{"formula": "InBa3S4Cl", "sg": "I4/mcm, #140", "xc": "r2SCAN+rVV10", "cohesive energy [eV per atom]": 4.69}